DFT results

DFT-PBEsol run on Cs2SnBrCl3I2 in Fmm2, (100) plane strained biaxially by +3% (remark: doubtful) finished: ε∞ (isotropic average) = 3.865, orientationally averaged refractive index in the long-wavelength limit = 1.966
DFT-r2SCAN run on SrCaSF2 in I4mm, superlattice with 1/1 periodicity finished: ε∞ (isotropic average) = 3.508, orientationally averaged refractive index in the long-wavelength limit = 1.873, signed birefringence (nε − nω) = -0.135
DFT-PBEsol run on BaPbMo2O8 in I-4 finished: ε∞ (isotropic average) = 4.478, orientationally averaged refractive index in the long-wavelength limit = 2.116, signed birefringence (nε − nω) = -0.048
DFT-r2SCAN run on CsCuClBr in Cmcm finished: ε∞ (isotropic average) = 3.395, orientationally averaged refractive index in the long-wavelength limit = 1.843
DFT-PBEsol run on MgIn2Se4 (magnesium indium selenide) in I-42m (remark: doubtful) finished: ε∞ (isotropic average) = 7.272, orientationally averaged refractive index in the long-wavelength limit = 2.697
DFT (LDA) run on ordered MgSi0.5Ge0.5As2 in I-4 (remark: doubtful) finished: ε∞ (isotropic average) = 11.15, orientationally averaged refractive index in the long-wavelength limit = 3.339
DFT-PBEsol run on SrBiBS4 in C2/m finished: ε∞ (isotropic average) = 7.840, orientationally averaged refractive index in the long-wavelength limit = 2.800
GAM run on AsSeCl in P6_3mc (remark: doubtful) finished: ε∞ (isotropic average) = 9.501, orientationally averaged refractive index in the long-wavelength limit = 3.082